Simulation summary

We ran r2SCAN on Al₂Ga₂N₃P [Cmm2] and found that its lowest Γ-point phonon frequency excluding acoustic modes (imaginary reported as negative) is 154.9 cm⁻¹, its directionally averaged lattice thermal conductivity κL at 300 K is 46.27 W/mK and its mean κ_lat of the monoisotopic crystal at T = 300 K is 47.44 W/mK. When Ca₂SbN₃ [C2/c] is calculated with HSEsol, the lowest Γ-point phonon frequency excluding acoustic modes (imaginary reported as negative) is 130.4 cm⁻¹. When ZrYAs [P4/nmm] is calculated with PET-MAD-S 1.6 (machine-learned potential), the lowest Γ-point phonon frequency excluding acoustic modes (imaginary reported as negative) is 109.8 cm⁻¹. When MgSrS₂O₈ [R3̄] is calculated with HISS, the lowest Γ-point phonon frequency excluding acoustic modes (imaginary reported as negative) is 91.39 cm⁻¹. When ZnGeO₃ [P1̄] is calculated with PBEsol, the lowest Γ-point phonon frequency excluding acoustic modes (imaginary reported as negative) is 72.63 cm⁻¹, the mean clamped-ion dielectric constant is 3.386 and the static refractive index n(0) averaged over directions is 1.840. We ran r2SCAN on In4BAs4Sb [R3m] and found that its lowest Γ-point phonon frequency excluding acoustic modes (imaginary reported as negative) is 28.74 cm⁻¹. We ran PBEsol on Zn₂Li₂CaBa [P3̄m1] and found that its lowest Γ-point phonon frequency excluding acoustic modes (imaginary reported as negative) is 55.00 cm⁻¹. When Ni₄Nb₄SiGe₃ [I4mm] (-0.75% [110] uniaxial strain) is calculated with r2SCAN, the lowest Γ-point phonon frequency excluding acoustic modes (imaginary reported as negative) is 109.2 cm⁻¹. We ran HSE06 on SrLaAg2Bi2 [P-3m1] and found that its lowest Γ-point phonon frequency excluding acoustic modes (imaginary reported as negative) is 44.79 cm⁻¹. When Ga₃AuCa₂ [Cm] is calculated with PET-OMat-S (machine-learned potential), the lowest Γ-point phonon frequency excluding acoustic modes (imaginary reported as negative) is 69.22 cm⁻¹. We ran r2SCAN on Cu2ZnSiSe2Te2 [Fmm2] and found that its lowest Γ-point phonon frequency excluding acoustic modes (imaginary reported as negative) is 57.41 cm⁻¹, its directionally averaged lattice thermal conductivity κL at 300 K is 5.560 W/mK and its mean κ_lat of the monoisotopic crystal at T = 300 K is 5.636 W/mK. We ran PBEsol on GaCsPH [P3m1] and found that its lowest Γ-point phonon frequency excluding acoustic modes (imaginary reported as negative) is 72.89 cm⁻¹, its mean clamped-ion dielectric constant is 7.293 and its static refractive index n(0) averaged over directions is 2.701. We ran r2SCAN on Al₂Ga₂As₃Sb [R3m] and found that its lowest Γ-point phonon frequency excluding acoustic modes (imaginary reported as negative) is 47.91 cm⁻¹, its directionally averaged lattice thermal conductivity κL at 300 K is 29.36 W/mK, its κph(300 K) perpendicular to the c axis is 35.01 W/mK and its mean κ_lat of the monoisotopic crystal at T = 300 K is 29.83 W/mK. We ran PBEsol+D3(BJ) on PbCl₄ [I4̄2m] and found that its lowest Γ-point phonon frequency excluding acoustic modes (imaginary reported as negative) is 57.47 cm⁻¹. When Ti2WCu [Fm-3m] is calculated with EAM (force field), the lowest Γ-point phonon frequency excluding acoustic modes (imaginary reported as negative) is 177.4 cm⁻¹. We ran r²SCAN+D3(BJ) on Cd₂SrF₆ [P3̄1m] and found that its lowest Γ-point phonon frequency excluding acoustic modes (imaginary reported as negative) is 52.81 cm⁻¹, its mean clamped-ion dielectric constant is 2.227, its static refractive index n(0) averaged over directions is 1.492 and its refractive index difference ne − no is -0.050. When Fe3Co4Ge2 [P-3m1] is calculated with r2SCAN, the lowest Γ-point phonon frequency excluding acoustic modes (imaginary reported as negative) is 122.6 cm⁻¹. When CuMgCa [P4/nmm] is calculated with PBEsol, the lowest Γ-point phonon frequency excluding acoustic modes (imaginary reported as negative) is 98.88 cm⁻¹, the phonon-limited basal-plane resistivity at 300 K is 7.463 μΩ-cm, the phonon contribution to the c-axis resistivity at 300 K is 14.50 μΩ-cm, the λep is 0.244 and the electron mean free path at 300 K is 13.77 nm. Experiment gives ScRbS2O8 (phase not stated) a refractive index of 1.548 (single crystal, at 589 nm, least principal value). We ran LDA on ScRbS₂O₈ [P3̄m1] and found that its lowest Γ-point phonon frequency excluding acoustic modes (imaginary reported as negative) is -76.53 cm⁻¹, its mean clamped-ion dielectric constant is 2.741, its static refractive index n(0) averaged over directions is 1.656 and its refractive index difference ne − no is -0.048. We ran SOGGA on TaNa₃S₄ [P4̄3m] and found that its lowest Γ-point phonon frequency excluding acoustic modes (imaginary reported as negative) is 43.28 cm⁻¹, its mean clamped-ion dielectric constant is 2.319, its static refractive index n(0) averaged over directions is 1.523 and its refractive index difference ne − no is 0.000. We ran HSE06 on Ru₃Ir₅ [P4/mmm] and found that its lowest Γ-point phonon frequency excluding acoustic modes (imaginary reported as negative) is 79.40 cm⁻¹. We ran r²SCAN+D3(BJ) on 3R-NbS₂ [R3m] (biaxial ε∥ = +0.5%, (0001) plane) and found that its lowest Γ-point phonon frequency excluding acoustic modes (imaginary reported as negative) is 217.1 cm⁻¹. We ran WC on Si [Ia-3] and found that its lowest Γ-point phonon frequency excluding acoustic modes (imaginary reported as negative) is 149.9 cm⁻¹. When brookite TiO₂ (+4.5% shear, axes [100] and [001]) is calculated with GFN1-xTB (tight binding), the lowest Γ-point phonon frequency excluding acoustic modes (imaginary reported as negative) is 84.69 cm⁻¹.